* monoclinic BaGeS2 [P21/c], electrons as charge carriers: r2SCAN with spin–orbit coupling (PF/τ)_max (300 K) 15 ×10¹⁰ W/(m K² s), (PF/τ)_max (600 K) 35 ×10¹⁰ W/(m K² s), (PF/τ)_max (900 K) 50 ×10¹⁰ W/(m K² s)